Simulation summary

According to r²SCAN+rVV10, the reaction H* + H* → H2(g) (recombinative desorption) at two bonded surface atoms (Ga-H and N-H) on otherwise clean GaN(10-10) (1.32 nm² cell) has a Bader charge of the reacting Ga atom at the transition state of 1.64 e and a Bader charge of the reacting N atom at the transition state of -1.60 e.